Simulation summary

compound, system, functional, remark, thermodynamically stable charge state with EF at the valence band maximum of amorphous Al₂O₃ [e], most stable charge state when EF lies at the CBM of a-Al₂O₃ [e]
interstitial O near the interface of amorphous Al2O3 on amorphous SiO2, "2.0 Å into the amorphous Al2O3 from interface 1, bonded to 3 Al at charge +2, bonded to 4 Al at charge -2", HISS, one site in one model; shallow levels aren't counted; includes a wider rearrangement of the stack; the defect moves or rebonds away from this site, 2, -2